DFT results

Within r2SCAN+rVV10, As1 Sc1 Se2 Te1 (R3m) (in the ScSbSe₂Te lattice) is found to have a lowest optical phonon at the zone centre (negative if imaginary) of -31.33 cm⁻¹. fluorite-type nickel disilicide (-2.4% uniaxial deformation along [001]) was studied in GGA-PBE, where its lowest optical phonon at the zone centre (negative if imaginary) equals 295.9 cm⁻¹. Zn4HgTe5 (Imm2) was studied in GGA-PBE, where its lowest optical phonon at the zone centre (negative if imaginary) equals 26.40 cm⁻¹. Ge1 Si3 (P3m1) (-2% (101̄0) biaxial strain) was studied in Tersoff (force field), where its lowest optical phonon at the zone centre (negative if imaginary) equals 138.4 cm⁻¹.